Simulation summary

Q: What does EAM (force field) give for Fe3PtCo4 (P4/mmm, No. 123)?
A: The average volume per atom is 11.4 Å³/atom.